Calculated properties

At the HSE06 hybrid DFT level, Sc2N in P-3m1 (on the lattice of Sc2O) shows a calculated band gap of 0.00 eV.